{"formula": "MgZnS2", "sg": "P3m1", "case": "+3% uniaxial strain along [1-100]", "xc": "DFT (r2SCAN)", "softest optical mode frequency at q = 0 (negative if unstable) [cm⁻¹]": 79.42, "lattice thermal conductivity (κ_xx + κ_yy + κ_zz)/3 at 300 K [W m-1 K-1]": 15.54, "κ_L perpendicular to c at 300 K [W m-1 K-1]": 16.72, "κ_L,c(300 K) [W m-1 K-1]": 13.19, "isotopically pure lattice thermal conductivity κ_pure at 300 K, averaged over x, y and z [W m-1 K-1]": 16.20}
{"formula": "SrAgBi", "sg": "P63mc", "xc": "SevenNet-0 (machine-learned potential)", "softest optical mode frequency at q = 0 (negative if unstable) [cm⁻¹]": 37.29}
{"formula": "Cd3Mn2SeTe4", "sg": "I-4m2", "xc": "PET-OMat-S+D3(BJ) (machine-learned potential)", "remark": "not the ground state", "softest optical mode frequency at q = 0 (negative if unstable) [cm⁻¹]": 27.06}
{"formula": "Sn2CSi5", "sg": "Cmm2", "xc": "DFT (LDA)", "softest optical mode frequency at q = 0 (negative if unstable) [cm⁻¹]": 82.64}
{"formula": "ordered Mg0.2Zn0.8S0.6Se0.4", "sg": "R3m", "xc": "DFT (PBEsol)", "softest optical mode frequency at q = 0 (negative if unstable) [cm⁻¹]": 38.34, "average high-frequency dielectric constant": 6.105, "lattice thermal conductivity (κ_xx + κ_yy + κ_zz)/3 at 300 K [W m-1 K-1]": 10.21, "κ_L perpendicular to c at 300 K [W m-1 K-1]": 11.65, "isotopically pure lattice thermal conductivity κ_pure at 300 K, averaged over x, y and z [W m-1 K-1]": 10.77, "directionally averaged long-wavelength refractive index": 2.471}
{"formula": "Cd3SeTe2", "sg": "P3m1", "xc": "DFT (PBEsol)", "softest optical mode frequency at q = 0 (negative if unstable) [cm⁻¹]": 25.76, "lattice thermal conductivity (κ_xx + κ_yy + κ_zz)/3 at 300 K [W m-1 K-1]": 4.335, "κ_L perpendicular to c at 300 K [W m-1 K-1]": 4.263, "κ_L,c(300 K) [W m-1 K-1]": 4.478, "isotopically pure lattice thermal conductivity κ_pure at 300 K, averaged over x, y and z [W m-1 K-1]": 4.393}
{"formula": "Ba2HgP2", "sg": "I4/mmm", "xc": "DFT (PBEsol)", "softest optical mode frequency at q = 0 (negative if unstable) [cm⁻¹]": 36.21}
{"formula": "Zr2PtS3Se3", "sg": "P3m1", "xc": "rVV10", "softest optical mode frequency at q = 0 (negative if unstable) [cm⁻¹]": 24.15}